Within SCAN, InGa2AlP4 (P-4m2) (remark: doubtful) is found to have an electron effective mass of 0.20 m0.

Within r2SCAN, antifluorite potassium telluride is found to have an electron effective mass of 0.32 m0.